DFT results

Q: What does HSE06 give for FI2La (R3m)?
A: The theoretical minimum direct band gap is 3.71 eV, the theoretical band gap including spin-orbit coupling is 3.35 eV and the theoretical smallest direct gap including spin–orbit coupling (SOC) is 3.35 eV.